Calculated properties

We ran DFT (PBE) on a (001)-oriented surface of silicon (Si) (H-terminated 9.5 Å slab) and found that its excess energy per unit surface area vs. the bulk and free H2 molecules is 0.475 J m-2.